{"formula": "Mo(110) (clean surface)", "case": "reaction ZnEt2 → C4H9Zn* + H* (by C-H scission; ZnEt2 = diethylzinc) at a full inhibitor layer of (dimethylamino)trimethylsilane (bound by SiMe3(NMe2) → SiC5H14N* + ½ H2; 2.0 per nm²), A = 1.54 nm² per cell", "xc": "r2SCAN+rVV10", "remark": "an unconfirmed saddle; the inhibitors move aside, over an unknown barrier", "atoms-in-molecules (AIM) charge of the reacting Mo atom at the transition state [e]": 0.35, "atoms-in-molecules (AIM) charge of the reacting C atom at the transition state [e]": -0.49, "atoms-in-molecules (AIM) charge of the reacting H atom at the transition state [e]": -0.21}
{"formula": "HCOOH adsorption on clean P4_2/mnm SnO₂(110)", "case": "adsorbed as the whole molecule, 0.78 per square nanometre", "xc": "HSE06-D3//r2SCAN+rVV10", "remark": "depends on the slab's thickness; at best metastable, as a reacted form is lower in r2SCAN+rVV10", "adsorption energy (negative if bound) [eV]": -1.42}
{"formula": "bare Ru(0001) slab", "case": "C atom (in C10H9Ru; bonded to 2 C and Ru, and to 3 Ru of the surface) of the adsorbed product of the step RuCp2 → C10H9Ru* + H* (RuCp2 dissociates at a C-H bond of a ring), θ = 0.99 nm⁻²", "xc": "PBEsol ΔSCF on r2SCAN+rVV10 geometries", "remark": "its lab check passed, but had no case like this; the product may have lower forms", "binding energy of the C 1s photoemission line (zero at the Fermi level, calibrated using one measured line) [eV]": 284.82}
{"formula": "GaAs", "sg": "F-43m", "case": "pulled along [100] under a steady isostatic pressure of 4 GPa, otherwise free to deform, stress and strain zeroed after pressurization", "xc": "r²SCAN", "volume change at 1% tensile strain [%]": 0.3, "volume change at 2.5% tensile strain [%]": 0.9, "volume change at 5% tensile strain [%]": 1.8, "volume change at 7.5% tensile strain [%]": 2.8, "volume change at 10% tensile strain [%]": 3.9, "volume change at 12.5% tensile strain [%]": 5.2}
{"formula": "V(NMe2)4 adsorbed on α-cristobalite SiO2(101) with 4.9 single silanols per nm²", "case": "coverage 0.61 per nm², reacted: VC8H26N4 (with H2 from the surface, on O)", "xc": "rev-vdW-DF2//r2SCAN+rVV10", "remark": "the same calculation in r2SCAN+rVV10 missed its lab check; other products may be lower", "reactive adsorption energy E_ads vs. gas-phase adsorbate (more negative = stronger binding) [eV]": -1.93}
{"formula": "SiH₃CH₃* dissociation into SiH₂CH₃* and H* on the Si-terminated (112) surface of tetragonal MoSi₂ with 14.5 preadsorbed F atoms per nm²", "case": "in-plane cell area 1.24 nm²", "xc": "RPBE//rev-vdW-DF2", "remark": "the layer has a lower arrangement that the search missed; the surface itself rearranges; the layer rearranges into a higher form than its reference, and a lower one may exist; may include a further rebuilding of the surface", "transition-state energy relative to the gas-phase reactant [eV]": 1.62}
{"formula": "Cu", "sg": "Fm-3m", "case": "Ar trapped at a vacancy, Ar next to 12 Cu", "xc": "r2SCAN+rVV10 on rescaled r2SCAN geometries", "remark": "not checked against measurements; the small cell strains the interstitial, raising its energy", "interstitial Ar–vacancy binding energy without zero-point correction (positive = attractive) [eV]": 4.60, "zero-point-corrected vacancy binding energy E_bind of interstitial Ar (ZPE from r2SCAN, positive when binding is favorable) [eV]": 4.60}
{"formula": "monoclinic HfO₂", "sg": "P2₁/c", "case": "S replacing O (S_O), 3-fold Hf-coordinated O site, mean distance 2.08 Å, total magnetic moment 0 μB for q = +8 and 1 μB for q = +7", "xc": "HISS", "remark": "it has rearranged away from the named sites; the same atoms are lower as another defect; one charge is never the lowest (negative U); an unsure charge correction; the carrier changes its orbital on the way; one vibration describes it poorly; from an extrapolated curve; such barriers missed their lab check, and real ones can be far lower", "classical e⁻ capture barrier (CCD curve crossing, q_initial = +8) [eV]": 0.00}
{"formula": "amorphous Al₂O₃ with 7.2 OH/nm²", "case": "reaction O-H* + MoO2Cl2 → O-MoO2Cl* + HCl at a full inhibitor layer of butyl(dimethylamino)dimethylsilane (bound by SiMe2(nBu)(NMe2) + H* → SiC6H15* + C2H7N; 2.7 per nm²), 1.11 nm² periodic slab, gas held at 10 Pa", "xc": "transition-state theory on rev-vdW-DF2//r2SCAN+rVV10", "remark": "not checked against measurements; one patch of a glass that a learned potential made; the slab has a lower form; with estimated vibrations", "k_B T² d ln k/dT for the reaction from the adsorbed state at 400 °C [eV]": 1.76, "log10(k/s⁻¹) from the adsorbed state at 400 °C": -1.7, "decadic logarithm of the reverse reaction rate constant, k in s⁻¹, at 400 °C": 11.1, "log10 of the reactive sticking coefficient at 400 °C": -16.5}
{"formula": "interstitial O in amorphous Ga-Zn-O with an Ga/Zn atomic ratio of 1/1", "case": "at a site where it rests at charge 0 as a peroxide ion, with O bonded to Zn at 2.10 Å, Ga at 2.25 Å, Ga at 2.27 Å, Zn at 2.34 Å, and O bonded to Zn at 1.98 Å, Zn at 2.06 Å, Zn at 2.06 Å", "xc": "HSE06", "remark": "a learned potential made the glass; not checked against measurements, and a related check on crystals missed; the RPA puts such levels lower in energy; one site in one model", "E_CBM - E(0/2-) [eV]": 1.51}
{"formula": "otherwise hydrogen-covered silicon (001)-(2×1) surface", "case": "reaction Si2H5* + H* → SiH2* + SiH4(g) (elimination from an adsorbed fragment; the group's SiH3 leaves with the other site's H) at neighbouring atoms of two dimers in one row (Si-Si2H5 and Si-H), A = 2.36 nm² per surface cell", "xc": "transition-state theory on r2SCAN+rVV10", "remark": "not checked against measurements", "decadic logarithm of the kinetic constant for passing over the barrier, k in s⁻¹, at 400 °C": -4.8, "decadic logarithm of the kinetic constant for passing over the barrier, k in s⁻¹, at 600 °C": -0.5, "decadic logarithm of the kinetic constant for passing over the barrier, k in s⁻¹, at 800 °C": 2.2, "decadic logarithm of the kinetic constant for passing over the barrier, k in s⁻¹, at 1000 °C": 4.1}
{"formula": "a-InZnO (In:Zn = 1:1)", "case": "O atom (bonded to 2 In and 2 Zn at 1.91 to 2.12 Å), quenched, defect-free, sample ID 1", "xc": "LAK on r2SCAN geometries", "remark": "such values missed their lab check; a learned potential made the glass", "electric quadrupole coupling constant C_Q of the O-17 nucleus [MHz]": -1.40}
{"formula": "TiN(111), with a full layer of O in the places of the next N, and H on one O in three", "case": "MoOF4 adsorbed, 0.93 nm² cell", "xc": "transition-state theory on r2SCAN+rVV10", "remark": "not checked against measurements; crowded by its periodic images; the adsorbed molecule is an ion", "Arrhenius E_des for intact molecular desorption at 250 °C [eV]": 1.72, "log10 of the pre-exponential factor for molecular desorption in s⁻¹ at 250 °C": 17.1, "log10 k_des (k_des in s⁻¹) for desorption of the intact molecule at 150 °C": -3.4, "log10 k_des (k_des in s⁻¹) for desorption of the intact molecule at 250 °C": 0.5, "log10 k_des (k_des in s⁻¹) for desorption of the intact molecule at 350 °C": 3.2, "log10 k_des (k_des in s⁻¹) for desorption of the intact molecule at 450 °C": 5.1}
{"formula": "[Sb(C₃H₂O₄)(OH)(H₂O)] in aqueous solution", "case": "seesaw, singlet, ligand bound by 2 carboxyl O; ligand, in any protonation state: malonate", "xc": "B3LYP-D4/C-PCM with no outer waters", "shortest Sb–O bond distance to the ligand's carboxyl O [Å]": 2.084, "Sb–O(ligand carboxyl) bond length (max.) [Å]": 2.120, "r(Sb-OH) [Å]": 1.998, "Sb–O distance to the aqua ligand [Å]": 2.467}
{"formula": "the second transition state in the aqueous cleavage of the Si-O bond of Si(OH)F2-OSiH3 (a cluster model of SiO2) by water (helped by NH4⁺)", "case": "3 further explicit waters, etchant at 1 mol/L, associative path; at this point: H transfer", "xc": "ωB97M-V/SMD//B3LYP-D4", "WBI(Si–O_leaving)": 0.70, "IAO partial charge of the central Si [e]": 1.96, "leaving-oxygen IAO charge [e]": -1.02}
{"formula": "O at the Σ9 (221)[1-10] symmetric tilt grain boundary in fcc Rh", "case": "solute concentration per unit boundary area: 1.15 nm⁻²", "xc": "r²SCAN", "remark": "this method missed its lab check", "segregation energy at the most stable site, relative to the most stable site in bulk Rh (negative = bound) [eV]": -0.99}
{"formula": "freestanding (111)-oriented monoclinic Hf₀.₅Zr₀.₅O₂ (P21/c) thin film with a thickness of 5 cation layers", "case": "cations ordered in alternating Hf and Zr planes, 4 HF per surface, in-plane cell area 49 Å²", "xc": "one-shot HSE06 on r2SCAN+rVV10 orbitals and geometries", "remark": "not checked against measurements", "E_surf (mean of both faces, relative to the crystal and free HF at 0 K) [J m⁻²]": -0.8, "energy with respect to the bulk monoclinic (P21/c) phase and isolated HF at 0 K [meV per cation]": -242.0, "ΔE_ads per HF vs. the bare slab (exothermic if negative) [eV]": -1.594}
{"formula": "β-Si3N4(0001) with 6.0 NH2 and 6.0 NH per nm²", "case": "band of the Si-N stretch of NH2 bonded to Si (mixed with the motion of the slab's own bonds; one mode per cell) at the reacting site before the step N-H* + SiMe3Cl → N-SiMe3* + HCl, 1.5 nm² cell", "xc": "PBEsol", "remark": "such values missed their lab check in r2SCAN+rVV10", "wave number (harmonic) [cm⁻¹]": 828}
{"formula": "amorphous InGaZnO₄ with a low mass density of 4.75 g cm⁻³", "case": "O atom (bonded to 1 Ga and 3 Zn; 3.48 Å from the defect) at interstitial H (charge +1; as a hydroxyl; nearest metals Ga at 2.6 Å, In at 2.8 Å, Ga at 2.9 Å, Zn at 3.0 Å and Zn at 3.4 Å)", "xc": "HSE06 on r2SCAN geometries", "remark": "such values missed their lab check; a learned potential made the glass", "electric quadrupole coupling constant C_Q of the O-17 nucleus [MHz]": -1.72}
{"formula": "bare Al(111) slab", "case": "Mo atom (in Cl2MoO; bonded to O and 2 Cl, and to 3 Al of the surface) of the adsorbed product of the step MoO2Cl2 → MoOCl2* + O*, θ = 0.91 nm⁻²", "xc": "r2SCAN+rVV10", "remark": "the product may have lower forms", "d_Mo-O [Å]": 1.84, "d_min(Mo–Cl) [Å]": 2.36, "max. Mo-Cl bond distance [Å]": 2.55, "distance from Mo to the nearest surface Al atom [Å]": 2.59, "longest Mo–Al bond length to the surface [Å]": 2.90, "height h above the top non-H atom of the adsorbate-free slab [Å]": 2.0}
{"formula": "gas-phase dissociation TiCl3(O2CH)⁺ (rearranged) → TiCl3⁺ + O2CH", "xc": "ωB97M-V//ωB97X-D3(BJ)", "remark": "not checked against measurements", "0 K dissociation energy [eV]": 2.38}
{"formula": "dissociation step *SiF₃N(CH₃)₂ → *N(CH₃)₂ + *SiF₃ on the (111) facet of NiSi terminated by both Ni and Si", "xc": "RPBE//rev-vdW-DF2", "remark": "the reactant is unbound in this method, so this means little", "activation energy from the adsorbed reactant [eV]": 0.27}
{"formula": "initially bare wurtzite ZnO(10-10) with 3.0 O per 100 Å² replaced by S", "case": "surface area of 1.34 nm² per cell", "xc": "rev-vdW-DF2//r2SCAN+rVV10", "change in vacuum level on surface modification, aligned to the potential in the slab interior [eV]": 0.33}
{"formula": "dissociation of adsorbed Al(CH₃CH(CH₃)O)I into adsorbed AlI and CH₃CH(CH₃)O on Al-terminated Al₃Ti(110)", "xc": "rev-vdW-DF2", "remark": "the saddle has no imaginary mode on a rigid slab", "length of the breaking Al-O bond in the transition state [Å]": 3.12, "net Bader charge of the adsorbate at the transition state [e]": -1.57, "zero-point vibrational energy correction to the forward reaction barrier [eV]": -0.02}
{"formula": "gas-phase conversion of AlH(CH₃)₂ to Al(NH₂NH)(CH₃)₂ via protonolysis by N₂H₄ with release of H₂", "xc": "transition-state theory with Eckart tunneling on r2SCAN-D4//ωB97X-D3(BJ)", "remark": "the same calculation in ωB97M-V missed its lab check on rates", "log10 rate constant (cm3 molecule-1 s-1, 100 °C, high-P limit)": -11.7, "log10 rate constant (cm3 molecule-1 s-1, 200 °C, high-P limit)": -12.2, "log10 rate constant (cm3 molecule-1 s-1, 300 °C, high-P limit)": -12.4, "log10 rate constant (cm3 molecule-1 s-1, 400 °C, high-P limit)": -12.6}
{"formula": "the gas-phase dissociative ionization e⁻ + SiH2(NH2) → SiH2⁺ + NH2 + 2 e⁻", "xc": "PBE0-D3(BJ)//ωB97X-D3(BJ)", "remark": "not checked against measurements", "thermochemical threshold E_th(0 K) [eV]": 12.50}
{"formula": "Ni₃Si", "sg": "Pm-3m", "case": "H hopping between interstitial positions", "xc": "PBEsol on rescaled r2SCAN geometries", "remark": "not checked against measurements", "migration energy for three-dimensional diffusion excluding zero-point energy [eV]": 1.35, "migration energy E_m for three-dimensional diffusion including r2SCAN ZPE [eV]": 1.35}
{"formula": "Ag", "sg": "Fm-3m", "case": "substitutional Rh (Rh_Ag)", "xc": "PBEsol", "remark": "this method missed its lab check", "Ω_rel [Å^3]": -3.8, "strain derivative of the formation energy under tensile biaxial strain in the (111) plane [meV/%]": 32, "strain derivative of the defect formation energy under uniaxial tension along [100] [meV/%]": 4}
{"formula": "transition state of the gas-phase ligand exchange Ru(CH3)Cp(CO)2 + Si2H6 → RuHCp(CO)2 + CH3SiH2SiH3", "case": "via the spin-singlet route", "xc": "ωB97X-D3(BJ)", "absolute value of the imaginary frequency [cm⁻¹]": 193, "length of the additional Ru-Si bond between the two reactants [Å]": 2.48, "Ru–Si Mayer BO (additional inter-reactant bond)": 0.52, "Hirshfeld charge of the first reactant fragment [e]": 0.15}
{"formula": "Si-Si bond oxidation in an aqueous medium with HO₂⁻ as the oxidant (silicon represented by a Si(OH)₃-SiH₃ cluster)", "case": "reactants plus 2 explicit H2O, etchant conc. 1 M, multistep oxidative route", "xc": "DLPNO-CCSD(T)/CBS//B3LYP-D4 plus ωB97M-V/SMD solvation", "remark": "this method missed its lab check", "G(reactant complex) − G(separated reactants) at 25 °C [kJ mol⁻¹]": -7.2, "activation free energy from the separated reactants to the first transition state (Si–O bond formation) at 25 °C [kJ mol⁻¹]": 16.0, "ΔG of the adduct intermediate with respect to the separate reactants at 25 °C [kJ mol⁻¹]": 1.3, "free energy of the second transition state (Si–O bond forming, Si–Si and O–O bonds breaking, hydrogen transfer) with respect to the isolated reactants at 25 °C [kJ mol⁻¹]": 13.2, "product-complex free energy at 25 °C, referenced to the free reactants [kJ mol⁻¹]": -562.7}
{"formula": "gaseous IrF3", "case": "name: iridium trifluoride", "xc": "ωB97X-D3(BJ)", "ZPE [eV]": 0.162}
{"formula": "F₂ on a free-standing MoS₂ monolayer", "case": "coverage 0.72 per nm², reacted: split into 2 × F (on S), 1 F-F bond opened", "xc": "RPBE-D3//r2SCAN+rVV10", "remark": "not checked against measurements; other products may be lower", "reactive adsorption energy E_ads vs. gas-phase adsorbate (more negative = stronger binding) [eV]": -1.48}